Simulation summary

| crystal | symmetry | system | theory | remark | result |
|---|---|---|---|---|---|
| gas-phase dissociation SiCl4(NHMe2) → SiCl4 + HNMe2 | - | - | PBE0-D3(BJ)//ωB97X-D3(BJ) | not checked against measurements | D_0 0.20 eV |
| bare Ru(0001) | - | (2,4-dimethylpentadienyl)(ethylcyclopentadienyl)ruthenium adsorbed on a full inhibitor layer of pyridine (bound by pyridine → pyridine*; 2.5 per nm²), 1.57 nm² cell | transition-state theory on rev-vdW-DF2//r2SCAN+rVV10 | not checked against measurements; with estimated vibrations | activation energy for molecular desorption from the Arrhenius equation at 250 °C 0.63 eV; 150 °C rate constant for desorption as the intact molecule, as log10(k/s⁻¹) 11.3; 250 °C rate constant for desorption as the intact molecule, as log10(k/s⁻¹) 12.8 |
| Ru segregant at the Ta-terminated Cu(111)/WC-type TaN(0001) coincidence interface | - | solute coverage 1 atom per 0.66 nm², 4:3 coincidence cell, 30° rotation, TaN strained -0.6% and -0.6% | r²SCAN | not checked against measurements; an idealized interface, with no sites tried inside the TaN | min E_seg vs. substitutional solute in bulk Cu (E_seg < 0: segregation favored) -1.05 eV |
| a-Si₃N₄ with 4.3 NH₂/nm² and 4.3 NH/nm² | - | F atom (in F5Mo; bonded to Mo; F-Mo 1.92 Å) of reacted MoF6 (split into F5Mo (on N) and F (on Si)), coverage = 0.86/nm2 | r2SCAN on r2SCAN+rVV10 geometries | one small patch, and a learned potential made the glass; the surface is metastable, as it has a lower form; other products may be lower | F Bader charge (ground state) -0.65 e |
| InGaZnO4 | P2/m | Co on Ga's site, Ga and Zn ordered in rows, charge 0, spin 2, about Cs symmetry, nucleus: O with 1 Co at 1.91 Å, 2 Zn at 1.98 Å and 1 Ga at 2.10 Å, 1.91 Å from the atom with the most spin | HSE06 | - | ¹⁷O principal hyperfine coupling constant (smallest in magnitude) -7.67 MHz; ¹⁷O A-tensor eigenvalue of intermediate magnitude -14.9 MHz; ¹⁷O principal hyperfine coupling constant (largest in magnitude) -23.7 MHz; core correction A1c to the ¹⁷O Fermi-contact hyperfine coupling 5.66 MHz |
| a-InGaZnO (In:Ga:Zn = 4:2:3) | - | O atom (bonded to 2 In and 2 Zn; 3.49 Å from the defect) at interstitial H (charge +1; as a hydroxyl; nearest metals Zn at 2.5 Å, In at 2.6 Å, Ga at 2.6 Å, In at 3.3 Å and Ga at 3.4 Å) | LAK on r2SCAN geometries | such values missed their lab check; a learned potential made the glass; includes a lasting rearrangement of the glass | ¹⁷O NMR quadrupolar coupling parameter C_Q 1.19 MHz |
| c-elemental silicon | - | C interstitial complexed with substitutional C, charge -1, spin 1/2, about C2v symmetry, nucleus: Si with 4 Si at 2.34 to 2.36 Å, 5.49 Å from the atom with the most spin, mean of 4 alike | PBEsol on HSE06 geometries | - | net unpaired spin inside the atomic Voronoi polyhedron 0.009 electrons |
| CuAu-I ordered In₀.₅Ga₀.₅As | - | H interstitial complexed with a missing As atom, In and Ga in alternate (001) planes (the real alloy is mostly random), charge 0, Cs symmetry, local vibrational mode: the 3rd highest of 3, a bend or wag of H across its bond to Ga | r²SCAN | the structure may be metastable in r2SCAN | change in harmonic wavenumber upon deuteration at the defect's H site -136.2 1/cm; harmonic frequency ratio r = ω(H)/ω(D) for deuterium substitution of the defect's hydrogen 1.384 |
| AlCl(SH)⁺ formation from gas-phase AlCl₂(SH) (e⁻ + AlCl₂(SH) → AlCl(SH)⁺ + Cl + 2e⁻) | - | - | CCSD(T)//ωB97X-D3(BJ) | not checked against measurements | thermochemical threshold at 0 K 12.46 eV |
| HN(CH₃)₂ on Si-terminated tetragonal MoSi₂(112) | - | - | r2SCAN+rVV10//rev-vdW-DF2 | the same calculation in rev-vdW-DF2 missed its lab check on binding energies | ΔG of adsorption at 200 °C and a pressure of 10 Pa, harmonic adsorbate model -0.26 eV; ΔG of adsorption at 300 °C and a pressure of 10 Pa, harmonic adsorbate model -0.01 eV; ΔG of adsorption at 400 °C and a pressure of 10 Pa, harmonic adsorbate model 0.24 eV |
| bare Mo(110) | - | F atom (bonded to 3 Mo of the surface; one of 6 alike) of reacted SF6 (split into S (on Mo) and 6 × F (on Mo)), coverage 0.89 per nm² | PBEsol ΔSCF on r2SCAN+rVV10 geometries | not checked against measurements; other products may be lower | ΔEB(F 1s) relative to S-bonded F in SF₆ gas with the surface's pre-adsorption work function added -5.32 eV |
| Pca2₁ ZrO₂ with 6.25% Ce on the cation sites | - | (001) epitaxial film, biaxial strain of -1%, alloy modelled by one Zr₃₀Ce₂O₆₄ SQS, spatially uniform switching by oxygen transit through the metal planes, via Pbcm | PBEsol | not checked against measurements | polarization switching barrier 131.3 meV per formula unit; energy offset of the reversed-polarization state from the starting state, without dopant migration -0.2 meV per formula unit; spontaneous polarisation along c, taken as half the switched charge 67.8 μC cm⁻² |
| alpha-quartz silicon dioxide | - | Na interstitial, overall spin moment 1 μB when the defect charge is 0, 0 μB when it is -1, metastable arrangement when it is 0 | HSE06 | one charge is never the lowest (negative U); such energies were too low in their lab check | vertical emission energy for radiative electron capture at charge state 0 0.09 eV; E_opt (vertical), electron photoionization to the conduction band from charge -1 5.17 eV; classical (Franck-Condon) emission energy for radiative hole capture at charge -1 2.65 eV; vertical photoionisation energy for hole release from charge state 0 7.73 eV |
| polar orthorhombic (Pca21) Hf0.5Zr0.5O2 with Gd on 6.25% of the cation sites and compensating vacancies on 1.56% of the O sites | - | (111) film at +2% biaxial strain, one quasi-random Hf15Zr15Gd2O63 cell | r2SCAN+rVV10 | - | Born effective charge Z* of Gd (average) 4.02 e; Born effective charge Z* of Hf (average) 5.22 e; Born effective charge Z* of Zr (average) 5.29 e; Born effective charge Z* of O (average) -2.63 e |
| amorphous HfO₂ with 6.7×10¹⁴ OH/cm² | - | bis(ethylcyclopentadienyl)ruthenium adsorbed on a full inhibitor layer of 3-hexyne (bound by hexyne + H* → C6H11*; 2.5 per nm²), A = 1.19 nm² per cell | transition-state theory on rev-vdW-DF2//r2SCAN+rVV10 | not checked against measurements; one patch of a glass that a learned potential made; with estimated vibrations | activation energy for molecular desorption from the Arrhenius equation at 250 °C 0.55 eV; 150 °C rate constant for desorption as the intact molecule, as log10(k/s⁻¹) 11.7; 250 °C rate constant for desorption as the intact molecule, as log10(k/s⁻¹) 12.9 |
| an extra Ru atom in borosilicate glass with four B to 15 Si | - | Fermi level at mid-gap | HSE06 on r2SCAN geometries | not checked against measurements; the glass is a bond-switching model | energetically favored charge state 1 e |